Simulation summary

| Formula | Symmetry | System | Functional | e²qQ/h for ⁶⁹Ga [MHz] | η_Q | Spin density integrated over the atom's Voronoi cell [electrons] | PAW-sphere s spin population of the atom [electrons] | Integrated p spin density inside the atomic PAW sphere [electrons] | Integrated d spin density inside the atomic PAW sphere [electrons] |
|---|---|---|---|---|---|---|---|---|---|
| wurtzite GaN | P63mc | In on Ga's site next to a vacancy of Ga, charge 0, spin 3/2, about Cs symmetry, nucleus: Ga with 4 N at 1.92 to 1.94 Å, 1.94 Å from the atom with the most spin, mean of 2 alike | HSE06 | 12.4 | 0.31 | -0.005 | -0.006 | -0.010 | 0.009 |
| beta-Ga₂O₃ | C2/m | Li–Si complex (Li_Ga–Si_Ga), charge +1, spin 1, on the Ga site with 4 O at a mean 1.84 Å and the Ga site with 4 O at a mean 1.84 Å, about C1 symmetry, nucleus: Ga with 4 O at 1.82 to 1.90 Å, 3.52 Å from the atom with the most spin | HSE06 | -24.3 | 0.87 | -0.006 | -0.005 | -0.010 | 0.005 |